a-InGaZnO₄ at a low density of 5.24 g/cm³, O atom (bonded to 3 In and 1 Ga; 3.14 Å from the defect) at an O vacancy holding one H (charge -1; as H on metal; the missing O was bonded to 1 In, 1 Ga and 1 Zn; nearest metals Zn at 1.5 Å, Ga at 1.9 Å, In at 2.2 Å, Zn at 2.7 Å and In at 3.1 Å); r²SCAN (remark: not checked against measurements; a learned potential made the glass; metals trap two of the electrons, and in HSE06 such forms are almost never as stable as charge +1; without the cell's charged background, about 0.2 eV higher per unit of positive charge; with the core hole its sign may differ); initial-state O 1s binding-energy shift (relative to its element's mean in the defect-free film) -0.04 eV; initial-state O 1s binding-energy shift (relative to the same atom without the defect) -0.39 eV